DFT results

Compound, Symmetry, System, Theory, Remark, Result
CdHgTeSe, R3m, -, DFT-PBEsol, -, cell length a 4.471 Å; lattice parameter c 21.87 Å; volumetric mass density 6.838 g/cm^3; avg. NN distance rNN 2.686 Å; average distance d_avg from Te to the 4 nearest atoms 2.791 Å
wurtzite AlAs(10-10) surface, -, 13.9 Å film, SCAN, doubtful: it includes the strain energy of another functional's geometry, surface energy γ 0.79 J/m^2
rutile SnO2, P42/mnm, "neutral O vacancy, under +3% of biaxial strain in the (001) plane, 24-atom cell, O-rich", DFT (LDA), -, E_f 4.49 eV
MoTe4Br, P-1, "Cl on the Te site (Cl_Te) (site 3 of 4), 1 in 16", r²SCAN+rVV10, -, highest spin magnetic moment among all atomic sites 0.397 μB
Si2Sb3AsO14, P3, -, DFT-r2SCAN, -, theoretical Eg 2.56 eV
Nb2AlC MAX phase, -, "W on the Nb site (W_Nb), 1 in 16", DFT-r2SCAN, -, "cell length a 3.100 Å; lattice parameter c 13.90 Å; ⟨dNN⟩ (dopant site, 3-fold coordination) 2.133 Å; volume change per atom -0.675 %"
cubic CsPbI3, -, -, PBE+D3(BJ), -, electron band mass 0.16 m_0
ThRhAl, P-62m, -, r²SCAN+SOC, -, density of electronic states g(E) within roughly 0.4 eV on either side of the Fermi level 0.604 states/eV per atom